Ti6BeGe2 (space group P-62m); r²SCAN; crystallographic density Dx: 5.20 g cm⁻³; energy relative to competing phases: 4 meV atom⁻¹; density of states at the Fermi level: 0.65 per eV per atom
Fm-3m Yb(100) on Fm-3m SrO(100); r2SCAN+rVV10 (remark: this method failed a lab check: work of separation); work of separation W_sep: 1.23 J/m2
hexagonal C(0001) on tetragonal LaSF(001); r2SCAN+rVV10 with HSE06 band edges (remark: this method failed a lab check: a barrier's change between two metals on one substrate); φBn: 0.152 eV; φBp: 2.20 eV
Au on amorphous SiO2; r2SCAN with HSE06 band edges (remark: a learned potential made the glass; doubtful); φBp: 4.34 eV
tetragonal In(001) on tetragonal SnO₂(110); r2SCAN+rVV10; shortest nearest-neighbour distance across the interface: 2.33 Å; interface dipole Δ: -1.86 eV
tetragonal Ba₂Mn₃Sb₂O₂ (space group I4/mmm); r²SCAN; total magnetic moment per atom: 0.00 Bohr magnetons per atom
ZrC on CdSe(0001); r2SCAN with HSE06 band edges (remark: this method failed a lab check: a barrier's change between two contacts on one III–V crystal; this method failed a lab check: a barrier's change between two nitrides or other such compounds on Si or Ge); φBn: -0.453 eV; φBp: 1.87 eV
Fm-3m BaF2(110) on P-3m1 MgCl2(0001), fit 2; r2SCAN+rVV10; work of separation W_sep: 0.183 J/m2; shortest nearest-neighbour distance across the interface: 3.28 Å; interface dipole Δ: 0.0985 eV
hexagonal NbGe₂(101̄0) on cubic ZnSe(110); r2SCAN+rVV10; shortest nearest-neighbour distance across the interface: 2.50 Å; interface dipole Δ: -1.03 eV
rhombohedral Y₂C(101̄4) on orthorhombic ZrSi₂(010); r2SCAN+rVV10; shortest nearest-neighbour distance across the interface: 2.30 Å
trigonal Li₂ZrF₆(101̄0) on rhombohedral AlF₃(011̄2); r2SCAN+rVV10; work of separation W_sep: 0.834 J/m2; shortest nearest-neighbour distance across the interface: 1.85 Å; interface dipole Δ: -3.01 eV
hexagonal LaZn₅(101̄0) on cubic Ge(110); r2SCAN+rVV10; shortest nearest-neighbour distance across the interface: 2.50 Å; interface dipole Δ: -0.746 eV
Cr in the Al matrix (T = 600 K); r²SCAN; solute misfit volume: -3.42 Å3
tetragonal Mo₃B₂(100) on cubic AlSb(100), fit 2; r2SCAN+rVV10 (remark: this method failed a lab check: work of separation); work of separation W_sep: 3.25 J/m2
Hg₀.₆₈₇₅Zn₀.₁₈₇₅Cd₀.₁₂₅Te–Hg₀.₃₇₅Cd₀.₆₂₅Se₀.₅₆₂₅Te₀.₄₃₇₅ heterointerface, pseudomorphic on CdTe(001); HSE06 + spin-orbit coupling; conduction band discontinuity ΔEc (positive if higher in Hg₀.₃₇₅Cd₀.₆₂₅Se₀.₅₆₂₅Te₀.₄₃₇₅): -0.0438 eV; valence band discontinuity ΔEv (positive if higher in Hg₀.₆₈₇₅Zn₀.₁₈₇₅Cd₀.₁₂₅Te): 0.301 eV; theoretical Eg(Hg₀.₆₈₇₅Zn₀.₁₈₇₅Cd₀.₁₂₅Te): 0.159 eV; theoretical Eg(Hg₀.₃₇₅Cd₀.₆₂₅Se₀.₅₆₂₅Te₀.₄₃₇₅): 0.416 eV
cubic ZnS(110) on cubic BaO(100); r2SCAN+rVV10; work of separation W_sep: 0.584 J/m2; shortest nearest-neighbour distance across the interface: 1.91 Å; interface dipole Δ: 1.99 eV
P-3m1 BaMg2As2(0001) on P-3m1 SrMg2As2(0001), fit 3; r2SCAN+rVV10 with HSE06 band edges; valence band discontinuity ΔEv (positive if higher in BaMg₂As₂): -0.0200 eV; conduction band discontinuity ΔEc (positive if higher in BaMg₂As₂): -0.305 eV
cubic Pt(100) on orthorhombic PtO₂(110); r2SCAN+rVV10 (remark: this method failed a lab check: work of separation); work of separation W_sep: 2.61 J/m2
PtV on top of a-ZrO₂; r2SCAN with HSE06 band edges (remark: a learned potential made the glass; doubtful); φBp: 3.61 eV
hexagonal BaAg₅(0001) on tetragonal AgYTe₂(001); r2SCAN+rVV10 (remark: this method failed a lab check: work of separation); work of separation W_sep: 0.922 J/m2
Pm-3m RuAl(110) on P63mc AlN(11-20), fit 2; r2SCAN+rVV10 (remark: this method failed a lab check: work of separation); work of separation W_sep: 2.49 J/m2
tetragonal Ti₈Ga₄N (space group P4/mmm); r²SCAN; average volume per atom: 15.1 A^3/atom
rhombohedral In₃SnO₆ (space group R3); r²SCAN; enthalpy of formation: -1.70 eV atom⁻¹
I4/mmm In(110) on F-43m BAs(100), fit 4; r2SCAN+rVV10 with HSE06 band edges (remark: this method failed a lab check: a barrier's change between two metals on one substrate); φBn: 1.53 eV; φBp: 0.223 eV
trigonal SnSe₂(0001) grown on cubic CdO(100); r2SCAN+rVV10 with HSE06 band edges; valence band discontinuity ΔEv (positive if higher in SnSe₂): -0.318 eV; conduction band discontinuity ΔEc (positive if higher in SnSe₂): 0.0722 eV
cubic Ag(100) on cubic Ti₂C(100); r2SCAN+rVV10; work of separation W_sep: 2.01 J/m2; shortest nearest-neighbour distance across the interface: 2.44 Å; interfacial contact potential: 0.475 eV
hexagonal ZnO(0001)B on cubic Si(111), fit 3; r2SCAN+rVV10; shortest nearest-neighbour distance across the interface: 1.71 Å
Fm-3m LiI(100) on I-4 ZnIn2Se4(100); r2SCAN+rVV10 with HSE06 band edges; valence band discontinuity ΔEv (positive if higher in LiI): 0.936 eV; conduction band discontinuity ΔEc (positive if higher in LiI): 4.08 eV
tetragonal Cu₂S(102) grown on InSe(0001) [P6̄m2]; r2SCAN+rVV10 with HSE06 band edges; valence band discontinuity ΔEv (positive if higher in Cu₂S): 0.715 eV; conduction band discontinuity ΔEc (positive if higher in Cu₂S): 0.931 eV
cubic ZnSe₂(100) on cubic SnTe(100); r2SCAN+rVV10; work of separation W_sep: 0.486 J/m2; shortest nearest-neighbour distance across the interface: 3.00 Å; interface dipole Δ: -0.0752 eV
cubic NaF(100) grown on cubic GaP(110); r2SCAN+rVV10 with HSE06 band edges; valence band discontinuity ΔEv (positive if higher in NaF): -4.99 eV; conduction band discontinuity ΔEc (positive if higher in NaF): 1.63 eV
cubic TiN(100) on rhombohedral B₆O(101̄1); r2SCAN+rVV10; shortest nearest-neighbour distance across the interface: 1.61 Å; interface dipole Δ: -2.76 eV